Crystal  Symmetry  System  Functional  Result
Pb3Ge2Sn  P3m1  -  r2SCAN+rVV10  DOS within ~0.2 eV of EF 0.181 states/eV per atom
TaWCrC  P-3m1  -1.2% [0001] uniaxial strain  vdW-DF-cx  DOS within ~0.2 eV of EF 0.775 states/eV per atom
TaHfSe4  P-6m2  in the TaMoSe4 lattice  r2SCAN+D3(BJ)  DOS within ~0.2 eV of EF 0.395 states/eV per atom
Ta2WC3  Immm  -  GGA-PBEsol  DOS within ~0.2 eV of EF 0.367 states/eV per atom
Zr3C2  P63/mmc  at 8 GPa  GGA-PBE  DOS within ~0.2 eV of EF 0.212 states/eV per atom
Si4C  C2/m  at 9 GPa  TPSS  DOS within ~0.2 eV of EF 0.090 states/eV per atom
rock salt niobium(IV) carbide  -  -  RPBE  DOS within ~0.2 eV of EF 0.376 states/eV per atom; ⟨vF⟩ 7.936 10⁵ m/s
Pd2Au  Immm  +2.25% shear deformation between [100] and [010]  GGA-PBE  DOS within ~0.2 eV of EF 1.378 states/eV per atom; elastic strain energy 1.772 meV/atom; shear stress τ 1.558 GPa